an isolated pair of neutral He and Re atoms (lowest electronic state found, relative to the separate atoms) was studied in scalar-relativistic CCSD(T) (remark: not checked against measurements; lacks spin-orbit coupling, which matters here), where its interaction energy (1.2 Å apart) equals 8.761 eV, its interaction energy (1.3 Å apart) equals 6.029 eV, its interaction energy (1.4 Å apart) equals 4.443 eV, its interaction energy (1.5 Å apart) equals 3.449 eV, its interaction energy (1.6 Å apart) equals 2.563 eV and its interaction energy (1.8 Å apart) equals 1.540 eV.
Within scalar-relativistic LDA, an isolated neutral Ca–Ga atom pair (lowest-energy state found, with respect to the isolated atoms) (remark: not checked against measurements) is found to have an interaction energy (1.8 Å apart) of 4.161 eV, an interaction energy (2 Å apart) of 1.535 eV, an interaction energy (2.2 Å apart) of 0.161 eV, an interaction energy (2.4 Å apart) of -0.471 eV and an interaction energy (2.6 Å apart) of -0.744 eV.
Within scalar-relativistic r2SCAN, an isolated pair of neutral B and Si atoms (lowest electronic state found, relative to the separate atoms) (remark: not checked against measurements) is found to have an interaction energy (0.07 Å apart) of 9134.2 eV, an interaction energy (0.1 Å apart) of 5436.3 eV, an interaction energy (0.125 Å apart) of 3821.7 eV, an interaction energy (0.15 Å apart) of 2823.3 eV, an interaction energy (0.2 Å apart) of 1717.0 eV and an interaction energy (0.25 Å apart) of 1145.8 eV.
Within scalar-relativistic PBE0, an isolated pair of neutral Cs and Os atoms (lowest electronic state found, relative to the separate atoms) (remark: not checked against measurements; lacks spin-orbit coupling, which matters here) is found to have an interaction energy (2 Å apart) of 2.435 eV, an interaction energy (2.2 Å apart) of 0.318 eV, an interaction energy (2.4 Å apart) of -0.710 eV and an interaction energy (2.6 Å apart) of -1.191 eV.
Within scalar-relativistic CCSD(T), an isolated neutral He–Au atom pair (lowest-energy state found, with respect to the isolated atoms) (remark: not checked against measurements) is found to have an interaction energy (0.8 Å apart) of 51.74 eV, an interaction energy (0.9 Å apart) of 31.69 eV, an interaction energy (1 Å apart) of 19.56 eV, an interaction energy (1.1 Å apart) of 12.14 eV, an interaction energy (1.2 Å apart) of 7.622 eV and an interaction energy (1.3 Å apart) of 4.877 eV.
an isolated neutral K–Ir atom pair (lowest-energy state found, with respect to the isolated atoms) was studied in scalar-relativistic MP2 (remark: not checked against measurements), where its interaction energy (0.9 Å apart) equals 225.0 eV.
an isolated neutral O–Cr atom pair (lowest-energy state found, with respect to the isolated atoms) was studied in scalar-relativistic LDA (remark: not checked against measurements), where its interaction energy (0.4 Å apart) equals 810.0 eV, its interaction energy (0.45 Å apart) equals 585.4 eV, its interaction energy (0.5 Å apart) equals 420.8 eV, its interaction energy (0.6 Å apart) equals 215.9 eV, its interaction energy (0.7 Å apart) equals 112.8 eV and its interaction energy (0.8 Å apart) equals 60.31 eV.
Within scalar-relativistic r2SCAN, an isolated neutral Pt–Bi atom pair (lowest-energy state found, with respect to the isolated atoms) (remark: not checked against measurements; lacks spin-orbit coupling, which matters here) is found to have an interaction energy (1.2 Å apart) of 165.0 eV, an interaction energy (1.3 Å apart) of 106.8 eV, an interaction energy (1.4 Å apart) of 68.43 eV, an interaction energy (1.5 Å apart) of 43.23 eV, an interaction energy (1.6 Å apart) of 26.22 eV and an interaction energy (1.8 Å apart) of 7.872 eV.
an isolated pair of neutral Ar and Hf atoms (lowest electronic state found, relative to the separate atoms) was studied in scalar-relativistic PBE0 (remark: not checked against measurements), where its interaction energy (0.7 Å apart) equals 564.1 eV, its interaction energy (0.8 Å apart) equals 346.8 eV and its interaction energy (0.9 Å apart) equals 217.4 eV.
an isolated pair of neutral He and Al atoms (lowest electronic state found, relative to the separate atoms) was studied in scalar-relativistic Hartree-Fock (remark: not checked against measurements), where its interaction energy (2 Å apart) equals 0.573 eV, its interaction energy (2.2 Å apart) equals 0.356 eV, its interaction energy (2.4 Å apart) equals 0.216 eV, its interaction energy (2.6 Å apart) equals 0.128 eV and its interaction energy (2.8 Å apart) equals 0.074 eV.
Within scalar-relativistic LDA, an isolated pair of neutral He and Hg atoms (lowest electronic state found, relative to the separate atoms) (remark: not checked against measurements) is found to have an interaction energy (0.35 Å apart) of 735.0 eV, an interaction energy (0.4 Å apart) of 519.8 eV, an interaction energy (0.45 Å apart) of 375.0 eV, an interaction energy (0.5 Å apart) of 275.5 eV, an interaction energy (0.6 Å apart) of 156.5 eV and an interaction energy (0.7 Å apart) of 94.00 eV.
an isolated pair of neutral O and Co atoms (lowest electronic state found, relative to the separate atoms) was studied in scalar-relativistic r2SCAN (remark: not checked against measurements), where its interaction energy (0.125 Å apart) equals 10450.5 eV, its interaction energy (0.15 Å apart) equals 7559.8 eV, its interaction energy (0.2 Å apart) equals 4286.3 eV, its interaction energy (0.25 Å apart) equals 2648.3 eV, its interaction energy (0.3 Å apart) equals 1757.2 eV and its interaction energy (0.35 Å apart) equals 1225.1 eV.
Within scalar-relativistic ωB97M-V, an isolated neutral P–Zr atom pair (lowest-energy state found, with respect to the isolated atoms) (remark: not checked against measurements) is found to have an interaction energy (1.8 Å apart) of -0.845 eV and an interaction energy (2 Å apart) of -3.152 eV.
an isolated neutral Mo–La atom pair (lowest-energy state found, with respect to the isolated atoms) was studied in scalar-relativistic r2SCAN (remark: not checked against measurements), where its interaction energy (0.35 Å apart) equals 8844.4 eV, its interaction energy (0.4 Å apart) equals 6091.1 eV, its interaction energy (0.45 Å apart) equals 4382.6 eV, its interaction energy (0.5 Å apart) equals 3241.8 eV, its interaction energy (0.6 Å apart) equals 1836.9 eV and its interaction energy (0.7 Å apart) equals 1058.9 eV.
Within scalar-relativistic LDA, an isolated neutral B–Pt atom pair (lowest-energy state found, with respect to the isolated atoms) (remark: not checked against measurements) is found to have an interaction energy (0.2 Å apart) of 6186.6 eV, an interaction energy (0.25 Å apart) of 3795.0 eV, an interaction energy (0.3 Å apart) of 2487.1 eV, an interaction energy (0.35 Å apart) of 1685.5 eV, an interaction energy (0.4 Å apart) of 1171.0 eV and an interaction energy (0.45 Å apart) of 834.7 eV.
an isolated neutral Ca–Mo atom pair (lowest-energy state found, with respect to the isolated atoms) was studied in scalar-relativistic PBE0 (remark: not checked against measurements), where its interaction energy (0.25 Å apart) equals 8887.3 eV, its interaction energy (0.3 Å apart) equals 5891.3 eV, its interaction energy (0.35 Å apart) equals 4058.1 eV, its interaction energy (0.4 Å apart) equals 2805.4 eV, its interaction energy (0.45 Å apart) equals 2009.1 eV and its interaction energy (0.5 Å apart) equals 1482.3 eV.